- Ta(CH2)* → Ta* + CH2* (ε-TaN(10-11), N-terminated): harmonic transition-state theory on RPBE//rev-vdW-DF2 decadic logarithm of the forward rate coefficient in s⁻¹ at 200 °C 4.0, decadic logarithm of the forward rate coefficient in s⁻¹ at 300 °C 5.5, decadic logarithm of the forward rate coefficient in s⁻¹ at 400 °C 6.6, log10(k_rev/s⁻¹) at 300 °C, per site at unit coverages 9.6
- amorphous InGaO_x (In/Ga = 2/1), Ga atom (bonded to 4 O; 3.58 Å from the defect) at interstitial H (charge -1; as H on metal; nearest metals Ga at 1.7 Å, In at 1.9 Å, In at 2.9 Å, In at 3.2 Å and Ga at 3.6 Å): HSE06 on r²SCAN geometries (remark: such values missed their lab check; a learned potential made the glass; usually not the lowest form at this charge) NQCC C_Q for Ga-71 25.3 MHz
- initially bare W(110), then modified (added F: 4.7 per nm²), recoil ejection of WF2 from the surface, kick along the outward normal to the group WF2 as a whole with ligands that it shared with its neighbours, which has 10 W-W and 3 F-W bonds to the surface and whose W lies 1.52 Å below the highest atom, 0.85 nm² cell at 0 K: RPBE on r²SCAN geometries (remark: the same calculation in r2SCAN missed its lab check on differences between elements' cohesive energies) energy cost of removing a neutral WF2 group with both fragment and surface held rigid 11.19 eV
- initially clean SrO-terminated tetragonal SrTiO3(001) slab with 2.5 HCl per square nanometre adsorbed, in-plane supercell area: 1.21 nm2: r²SCAN+rVV10 (remark: from a provisional projection) mean ICOHP of the intact back bonds to Sr, Ti before the modification (surface O bonded to 1 H of the added atoms) -2.29 eV, mean ICOHP of the intact back bonds to Sr, Ti after the modification (surface O bonded to 1 H of the added atoms) -1.29 eV
- complex of one aluminum vacancy and 3 hydrogen atoms near the a-Al2O3/a-InGaZnO4 interface, 1.8 Å deep in a-Al2O3, measured from interface 1: HISS (remark: one site in one model; includes a wider rearrangement of the stack; not checked against measurements) energy released on binding 3 free H atoms, for E_F = E_CBM of amorphous InGaZnO4 10.02 eV
- monoclinic hafnium oxide (P21/c), (S_O–Cu_i) defect complex, charge 0, spin 1/2, on the O site with 3 Hf at a mean 2.08 Å, about C1 symmetry, nucleus: Hf with 7 O at 2.03 to 2.29 Å, 4.4 Å from the atom with the most spin: DD-PBE0 on HSE06 geometries (remark: this charge is never the stable one) net unpaired spin inside the atomic Voronoi polyhedron 0.018 electrons
- amorphous GaZnO_x (Ga/Zn = 1/2), Zn atom (neighbours O at 1.88 and 1.93 Å; H at 1.74 Å; nearest metal Ga at 2.55 Å; 1.55 Å from the defect) at an O vacancy holding one H (charge 0; as H on metal; the missing O was bonded to 2 Ga and 1 Zn; nearest metals Zn at 1.6 Å, Ga at 1.9 Å, Ga at 2.1 Å, Zn at 3.1 Å and Zn at 3.5 Å): r2SCAN meta-GGA (remark: not checked against measurements; a learned potential made the glass; the isotropic part lacks core polarization; this form is never the stable one in HSE06) isotropic part of the ⁶⁷Zn hyperfine interaction 49.2 MHz, ⁶⁷Zn hyperfine principal value (smallest in magnitude) 36.1 MHz, zinc-67 principal hyperfine parameter A of intermediate magnitude 37.3 MHz, principal ⁶⁷Zn hyperfine coupling constant of largest magnitude 74.3 MHz
- H-covered Si(111) with one adatom bound to each topmost Si, etch step (*Si)3Si(OCH3) + HCl(g) → (*Si)2SiCl(OCH3) + *SiH (HCl breaking the Si-Si back bond), lateral cell size: 1.15 nm²: HSE06-D3(BJ)//r²SCAN+rVV10 with a ωB97M-V cluster correction (remark: r2SCAN+rVV10 missed its lab check on barriers) barrier height ΔE‡ above the adsorbed pre-reaction complex 2.00 eV, E_TS (relative to separated reactants) 1.70 eV, reverse barrier height 1.90 eV
- (01-12) InF3 surface, reaction In(NMe3)2* + 3 F* → In vacancy + InF3(NMe3)2(g) at a top In atom (originally bonded to 6 F), in-plane supercell area: 1.17 nm2: RPBE//r²SCAN+rVV10 (remark: not checked against measurements; a state may be metastable) energy to desorb the etch product 0.65 eV
- InAl3P4 (P-43m), Fe on In's site, an ordered alloy: r2SCAN meta-GGA net atomic charge of Fe from Bader analysis, defect charge state 0 0.96 e, net atomic charge of Fe from Bader analysis, defect charge state -1 0.82 e
- zinc-blende ZnS (F-43m), interstitial H, charge +1, atom: S with 1 H at 1.35 Å and 3 Zn at 2.40 to 2.41 Å, 1.3 Å from the defect: HSE06 ΔSCF on r²SCAN geometries (remark: such values missed their lab check, which had only other elements) S 2p core-level shift relative to the perfect crystal 1.76 eV
- interstitial Rh atom in borosilicate glass with a B:Si ratio of 4:15, q = 0 e, averaged over the simulation cells: HSE06 on r²SCAN geometries (remark: not checked against measurements; the glass is a bond-switching model) overall barrier to travel 10 Å from the most stable position 0.89 eV